Calculated properties

| compound | space group | case | functional | remark | result |
|---|---|---|---|---|---|
| CaMgHf2P4 | P4/mmm | neutral Ca interstitial, 32-atom cell | PBEsol | - | density of states within about 0.4 eV of the Fermi level 0.205 states/eV per atom |
| PbSrNb2O6 (lead strontium niobium oxide) | Cmmm, orthorhombic | - | r2SCAN | - | density of states within about 0.4 eV of the Fermi level 0.301 states/eV per atom |
| Hf4Co7Ge6 (hafnium cobalt germanide) | Im-3m, cubic | - | AM05 | - | density of states within about 0.4 eV of the Fermi level 0.454 states/eV per atom |
| B4N3As | Pmm2, orthorhombic | Ge substituting for B (GeB) (next to 4 N), with 6.25% germanium | PBEsol | doubtful | density of states within about 0.4 eV of the Fermi level 0.073 states/eV per atom |
| Si2CGe | Pmc21, orthorhombic | - | r2SCAN | - | density of states within about 0.4 eV of the Fermi level 0.078 states/eV per atom |
| tetragonal RuSrO3 | I4/mcm, tetragonal | N substituting for O (NO) (6-fold site), with 16.7% nitrogen | r2SCAN | - | density of states within about 0.4 eV of the Fermi level 0.290 states/eV per atom; spin polarisation near the Fermi level -63.53 %; net spin moment of the cell 1 μB; largest spin moment on one atom 0.369 μB |
| ordered W0.25Mo0.75N | P-6m2, hexagonal | neutral W vacancy defect (VW), 32 atoms/cell | LDA | - | density of states within about 0.4 eV of the Fermi level 0.368 states/eV per atom |
| FeSi-type AlPt | - | Sn substituting for Al (SnAl), 1 of 16 replaced | PBE | - | density of states within about 0.4 eV of the Fermi level 0.138 states/eV per atom |
| TiTaAlC (titanium tantalum aluminum carbide) | P63mc, hexagonal | - | PBEsol | - | density of states within about 0.4 eV of the Fermi level 0.350 states/eV per atom |
| ordered PtGe0.5Si0.5 | P21/m, monoclinic | - | PBEsol | - | density of states within about 0.4 eV of the Fermi level 0.261 states/eV per atom |
| D03 W3Ta | - | - | PBEsol | - | density of states within about 0.4 eV of the Fermi level 0.391 states/eV per atom; Drude plasma energy (mean over directions) 7.282 eV; resistivity times mean free path, ρλ (mean over directions) 8.711 10⁻¹⁶ Ω m²; energy of mixing from W and Ta in the Im-3m structure -89.46 meV/atom |
| Ga-Al compound GaAl11 | Amm2, orthorhombic | - | PBEsol | - | density of states within about 0.4 eV of the Fermi level 0.388 states/eV per atom |
| ordered Ge0.125Si0.875 | R3, rhombohedral | In substituting for Ge (InGe), 1 of 4 replaced | PBEsol | - | density of states within about 0.4 eV of the Fermi level 0.160 states/eV per atom |
| Zr3O (zirconium oxide) | P6322, hexagonal | - | PBEsol | - | density of states within about 0.4 eV of the Fermi level 0.691 states/eV per atom |
| LaNi2SnSi | I4mm | As substituting for Si, 1 in 5 | r2SCAN+rVV10 | - | density of states within about 0.4 eV of the Fermi level 0.659 states/eV per atom |
| hcp Cd | P63/mmc, hexagonal | - | PBEsol | - | density of states within about 0.4 eV of the Fermi level 0.269 states/eV per atom; Drude plasma energy (mean over directions) 7.967 eV; Drude plasma energy (in the basal plane) 7.592 eV; Drude plasma energy (along c) 8.669 eV; resistivity times mean free path, ρλ (mean over directions) 12.15 10⁻¹⁶ Ω m²; resistivity times mean free path, ρλ (in the basal plane) 12.94 10⁻¹⁶ Ω m² |
| MoNbS4 (molybdenum niobium sulfide) | P-6m2, hexagonal | - | r2SCAN | - | density of states within about 0.4 eV of the Fermi level 0.353 states/eV per atom |
| Ta-W compound Ta2W | P4/mmm, tetragonal | Hf substituting for Ta (HfTa) (next to 8 Ta), 1 of 16 replaced | r2SCAN | - | density of states within about 0.4 eV of the Fermi level 0.896 states/eV per atom |
| ordered Ge0.625Sn0.375 | Pm, monoclinic | - | WC | - | density of states within about 0.4 eV of the Fermi level 0.103 states/eV per atom |
| Hf5ZrN6 | C2/m | - | WC | - | density of states within about 0.4 eV of the Fermi level 0.297 states/eV per atom |
| SbVTe4 | - | sheet | PBE | - | density of states within about 0.4 eV of the Fermi level 0.539 states/eV per atom; spin polarisation near the Fermi level 30.04 %; largest spin moment on one atom 1.214 μB |
| ordered Sn0.25Si0.25Ge0.5 | P3m1, trigonal | - | PBEsol | - | density of states within about 0.4 eV of the Fermi level 0.120 states/eV per atom; energy of mixing from SnSi3 and SnGe3 in the P3m1 structure 6.656 meV/atom |
| Fe-Pt-Ni compound FePtNi6 | P4/mmm, tetragonal | Au substituting for Ni (AuNi) (next to 8 Ni and 4 Pt), with 4.17% gold | PBEsol | - | density of states within about 0.4 eV of the Fermi level 1.187 states/eV per atom; spin polarisation near the Fermi level -46.54 %; net spin moment of the cell 26.2 μB; largest spin moment on one atom 2.811 μB |
| Mg-Cd-Ag compound Mg2CdAg3 | P-3m1, trigonal | - | optB88-vdW | - | density of states within about 0.4 eV of the Fermi level 0.273 states/eV per atom |
| Zr2Hf2CN3 | R3m, rhombohedral | - | SCAN | - | density of states within about 0.4 eV of the Fermi level 0.277 states/eV per atom |
| ordered Ge0.5SiSn0.5C | Cm, monoclinic | Sb substituting for Si (SbSi), 1 of 10 replaced | r2SCAN+D3(BJ)-ATM | - | density of states within about 0.4 eV of the Fermi level 0.226 states/eV per atom |
| Rh-Pt-Cu compound RhPtCu6 | P-6m2, hexagonal | neutral Rh-on-Cu antisite (RhCu) (site 1 of 2), 24 atoms/cell | PBEsol | - | density of states within about 0.4 eV of the Fermi level 0.713 states/eV per atom |
| Fe-Co-Pd-Ni compound FeCo3PdNi3 | P4mm, tetragonal | - | AM05 | - | density of states within about 0.4 eV of the Fermi level 1.144 states/eV per atom; spin polarisation near the Fermi level -64.81 %; largest spin moment on one atom 2.739 μB |
| LaRhIn5 | P4/mmm | - | PBEsol | - | density of states within about 0.4 eV of the Fermi level 0.390 states/eV per atom |
| Co4SiV | Pmc21, orthorhombic | - | PBE | - | density of states within about 0.4 eV of the Fermi level 0.881 states/eV per atom; spin polarisation near the Fermi level -10.48 %; largest spin moment on one atom 0.463 μB |
| VNb2TaO8 (vanadium niobium tantalum oxide) | Cmm2, orthorhombic | neutral O vacancy defect (Va_O) (site 2 of 4), 24 atoms/cell | PBEsol | - | density of states within about 0.4 eV of the Fermi level 0.465 states/eV per atom; spin polarisation near the Fermi level 31.80 %; net spin moment of the cell 3.991 μB; largest spin moment on one atom 1.480 μB |
| WTaSSe3 | P3m1, trigonal | neutral interstitial S (S_i), 24 atoms/cell | LDA | doubtful: the average over energy may be far from the value at the Fermi level itself, and can even change the other way | density of states within about 0.4 eV of the Fermi level 0.307 states/eV per atom |